Computed values

Formula & System & Theory & Remark & Result \\
\hline
loss of one F atom from adsorbed SiHF$_3$ to the Rh(111) surface, leaving SiHF$_2$* and F* & - & harmonic transition-state theory on RPBE//rev-vdW-DF2 & it probably has a faster way to split; DFT didn't follow the whole path; the reactant is unbound in this method, so this means little & log10 of the forward rate constant in s⁻¹ (200 °C) -0.8; log10 of the forward rate constant in s⁻¹ (300 °C) 1.5; log10 of the forward rate constant in s⁻¹ (400 °C) 3.0 \\
loss of one H atom from adsorbed Co(CH$_2$CHCH$_2$) to the Co(0001) surface, leaving Co(CH$_2$CHCH)* and H* & - & harmonic transition-state theory on r²SCAN+rVV10//rev-vdW-DF2 & the same calculation in rev-vdW-DF2 missed its lab check on barriers & log10 of the forward rate constant in s⁻¹ (200 °C) 7.5; log10 of the forward rate constant in s⁻¹ (300 °C) 8.6; log10 of the forward rate constant in s⁻¹ (400 °C) 9.3; log10 of the backward rate constant in s⁻¹ (300 °C, per site at unit coverages) 5.8 \\
conversion of the ring species cyclo[CCH$_2$CH(O)CHCHCH]* to cyclo[CCHCH(O)CHCHCH]* with release of H* onto Mo(110) & - & harmonic transition-state theory on RPBE//rev-vdW-DF2 & - & log10 of the forward rate constant in s⁻¹ (200 °C) 9.7; log10 of the forward rate constant in s⁻¹ (300 °C) 10.3; log10 of the forward rate constant in s⁻¹ (400 °C) 10.8; log10 of the backward rate constant in s⁻¹ (300 °C, per site at unit coverages) 6.6 \\
CHNH$_2$* dissociation to NH$_2$* and CH* on the mixed Ni/Si termination of NiSi(010) (b < a < c setting) & - & harmonic transition-state theory on RPBE//rev-vdW-DF2 & - & log10 of the forward rate constant in s⁻¹ (200 °C) 4.1; log10 of the forward rate constant in s⁻¹ (300 °C) 5.8; log10 of the forward rate constant in s⁻¹ (400 °C) 7.0; log10 of the backward rate constant in s⁻¹ (300 °C, per site at unit coverages) 0.4 \\
hydrogenation of the surface acac ligand to Hacac* by N$_2$H$_4$*, leaving NH$_2$NH*, on Ir(211) & Hacac: acetylacetone (enol), acac: acetylacetonate & harmonic transition-state theory on rev-vdW-DF2 & this method missed its lab check on barriers & log10 of the forward rate constant in s⁻¹ (200 °C, per site at unit coverages) 2.8; log10 of the forward rate constant in s⁻¹ (300 °C, per site at unit coverages) 4.7; log10 of the forward rate constant in s⁻¹ (400 °C, per site at unit coverages) 6.0; log10 of the backward rate constant in s⁻¹ (300 °C, per site at unit coverages) 6.2 \\
NH(a) → H(a) + N(a) dissociation step on the Si-terminated CoSi$_2$(111) facet & - & harmonic transition-state theory on RPBE//rev-vdW-DF2 & - & log10 of the forward rate constant in s⁻¹ (200 °C) -3.2; log10 of the forward rate constant in s⁻¹ (300 °C) -0.4; log10 of the forward rate constant in s⁻¹ (400 °C) 1.7 \\
the reaction Ru(EtCp)2* → Ru(EtCp)* + (EtCp)* on Ru(0001) precovered with 3.8 NH per nm² & 1.59 nm² cell & harmonic transition-state theory on RPBE//rev-vdW-DF2 & a lower path, on which other bonds change too, may exist; the path may rise further; only an estimate, as no saddle converged; may be too fast, as any rise to the separated fragments isn't counted; the reactant is unbound in this method, so this means little & log10 of the forward rate constant in s⁻¹ (200 °C) -8.2; log10 of the forward rate constant in s⁻¹ (300 °C) -4.4; log10 of the forward rate constant in s⁻¹ (400 °C) -1.7 \\
CH$_3$CH$_2$CH$_3$_ad → CH$_3$CH$_2$CH$_2$_ad + H_ad on Al-terminated γ-TiAl (110) & - & harmonic transition-state theory on rev-vdW-DF2 & this method missed its lab check on barriers & log10 of the forward rate constant in s⁻¹ (200 °C) -2.2; log10 of the forward rate constant in s⁻¹ (300 °C) 0.2; log10 of the forward rate constant in s⁻¹ (400 °C) 2.0; log10 of the reaction probability per collision from the gas (300 °C) -12.7 \\
reaction Si(CH3)(N(C(CH3)(NCH3))(CH3))* → SiN(C(CH3)(NCH3))(CH3)* + CH3* on Cu(111) & - & harmonic transition-state theory on optB88-vdW//rev-vdW-DF2 & the same calculation in rev-vdW-DF2 missed its lab check on barriers & log10 of the forward rate constant in s⁻¹ (200 °C) -2.5; log10 of the forward rate constant in s⁻¹ (300 °C) 0.1; log10 of the forward rate constant in s⁻¹ (400 °C) 2.0; log10 of the backward rate constant in s⁻¹ (300 °C, per site at unit coverages) 8.6 \\
Al(N(CH$_3$)$_2$)2Cl → Al(N(CH$_3$)$_2$)Cl + N(CH$_3$)$_2$ (all species adsorbed, CoAl(110), Al/Co termination) & - & harmonic transition-state theory on r²SCAN+rVV10//rev-vdW-DF2 & the same calculation in rev-vdW-DF2 missed its lab check on barriers; the barrier may be far too high, as the path may not begin at the reactant's lowest pose; the slab's lower magnetic state isn't used & log10 of the forward rate constant in s⁻¹ (200 °C) 9.6; log10 of the forward rate constant in s⁻¹ (300 °C) 10.1; log10 of the forward rate constant in s⁻¹ (400 °C) 10.4; log10 of the backward rate constant in s⁻¹ (300 °C, per site at unit coverages) 8.0; log10 of the reaction probability per collision from the gas (300 °C) 0.0 \\
surface reaction Al(N(CH$_3$)$_2$)2(ads) + NiCl$_2$(ads) → Al(N(CH$_3$)$_2$)2Cl(ads) + NiCl(ads) on Al/Ni-terminated NiAl(110) & - & harmonic transition-state theory on r²SCAN+rVV10//rev-vdW-DF2 & the same calculation in rev-vdW-DF2 missed its lab check on barriers; a lower minimum lies just before the saddle & log10 of the forward rate constant in s⁻¹ (200 °C, per site at unit coverages) 13.0; log10 of the forward rate constant in s⁻¹ (300 °C, per site at unit coverages) 13.1; log10 of the forward rate constant in s⁻¹ (400 °C, per site at unit coverages) 13.1 \\
the reaction cyclo[CH2CH2CH2CH2CH2CH]* → cyclo[CH2CH2CH2CH2CHCH]* + H* on Si-terminated C54-TiSi2(111) & - & harmonic transition-state theory on RPBE//rev-vdW-DF2 & - & log10 of the forward rate constant in s⁻¹ (200 °C) -2.7; log10 of the forward rate constant in s⁻¹ (300 °C) -0.1; log10 of the forward rate constant in s⁻¹ (400 °C) 1.8; log10 of the backward rate constant in s⁻¹ (300 °C, per site at unit coverages) 4.8 \\
SiH$_2$N(CH$_3$)$_2$* decomposition to N(CH$_3$)$_2$* + SiH$_2$* on an Si-terminated IrSi(011) slab with axes labelled so that b < a < c & - & harmonic transition-state theory on rev-vdW-DF2 & this method missed its lab check on barriers & log10 of the forward rate constant in s⁻¹ (200 °C) 7.8; log10 of the forward rate constant in s⁻¹ (300 °C) 8.8; log10 of the forward rate constant in s⁻¹ (400 °C) 9.5; log10 of the backward rate constant in s⁻¹ (300 °C, per site at unit coverages) 10.4 \\
reaction Ni(EtCp)2* → Ni(EtCp)* + (EtCp)* on Ni-terminated δ-Ni2Si(100) (axes b < a < c) & - & harmonic transition-state theory on optB88-vdW//rev-vdW-DF2 & the same calculation in rev-vdW-DF2 missed its lab check on barriers; the path may rise further; only an estimate, as no saddle converged & log10 of the forward rate constant in s⁻¹ (200 °C) 4.7; log10 of the forward rate constant in s⁻¹ (300 °C) 5.9; log10 of the forward rate constant in s⁻¹ (400 °C) 6.8; log10 of the backward rate constant in s⁻¹ (300 °C, per site at unit coverages) -14.6; log10 of the reaction probability per collision from the gas (300 °C) 0.0 \\
the reaction SiH3OCH3* → CH3O* + SiH3* on Si-terminated TaSi2(10-12) & - & harmonic transition-state theory on RPBE//rev-vdW-DF2 & - & log10 of the forward rate constant in s⁻¹ (200 °C) 10.7; log10 of the forward rate constant in s⁻¹ (300 °C) 11.0; log10 of the forward rate constant in s⁻¹ (400 °C) 11.2; log10 of the backward rate constant in s⁻¹ (300 °C, per site at unit coverages) 8.1; log10 of the reaction probability per collision from the gas (300 °C) -4.7 \\
CH$_2$NH$_2$(ads) → CHNH$_2$(ads) + H(ads) on Al$_3$Sc(111) with mixed Al/Sc termination & - & harmonic transition-state theory on rev-vdW-DF2 & this method missed its lab check on barriers & log10 of the forward rate constant in s⁻¹ (200 °C) 2.5; log10 of the forward rate constant in s⁻¹ (300 °C) 4.3; log10 of the forward rate constant in s⁻¹ (400 °C) 5.6; log10 of the backward rate constant in s⁻¹ (300 °C, per site at unit coverages) 1.7 \\
Ta–ligand bond scission (Ta((CH$_3$)$_3$CNH)(NH)* → Ta(NH)* + (CH$_3$)$_3$CNH*) on the N termination of ε-TaN(10$\bar{1}$1) & - & harmonic transition-state theory on RPBE//rev-vdW-DF2 & - & log10 of the forward rate constant in s⁻¹ (200 °C) 3.8; log10 of the forward rate constant in s⁻¹ (300 °C) 5.3; log10 of the forward rate constant in s⁻¹ (400 °C) 6.5; log10 of the backward rate constant in s⁻¹ (300 °C, per site at unit coverages) 7.2 \\
reaction Co(tmeda)Cl* → CoCl* + tmeda* on Co/Si-terminated CoSi(100) & tmeda: tetramethylethylenediamine & harmonic transition-state theory on r²SCAN+rVV10//rev-vdW-DF2 & the same calculation in rev-vdW-DF2 missed its lab check on barriers; the energy of spin polarization is rev-vdW-DF2's; the barrier may be far too high, as the path may not begin at the reactant's lowest pose; DFT didn't follow the whole path; the slab's lower magnetic state isn't used & log10 of the forward rate constant in s⁻¹ (200 °C) 3.9; log10 of the forward rate constant in s⁻¹ (300 °C) 5.6; log10 of the forward rate constant in s⁻¹ (400 °C) 6.8; log10 of the backward rate constant in s⁻¹ (300 °C, per site at unit coverages) 6.6 \\
CH$_3$CH* dissociation to CH$_2$CH* and H* on the Mo/N termination of β-Mo$_2$N(001) & - & harmonic transition-state theory on RPBE//rev-vdW-DF2 & - & log10 of the forward rate constant in s⁻¹ (200 °C) 8.6; log10 of the forward rate constant in s⁻¹ (300 °C) 9.4; log10 of the forward rate constant in s⁻¹ (400 °C) 9.9; log10 of the backward rate constant in s⁻¹ (300 °C, per site at unit coverages) 7.6 \\
conversion of the ring species cyclo[CH$_2$CH$_2$CH$_2$CH$_2$CH$_2$CH]* to cyclo[CH$_2$CH$_2$CH$_2$CH$_2$CHCH]* with release of H* onto W(110) & - & harmonic transition-state theory on RPBE//rev-vdW-DF2 & - & log10 of the forward rate constant in s⁻¹ (200 °C) 9.4; log10 of the forward rate constant in s⁻¹ (300 °C) 10.0; log10 of the forward rate constant in s⁻¹ (400 °C) 10.4; log10 of the backward rate constant in s⁻¹ (300 °C, per site at unit coverages) 4.0 \\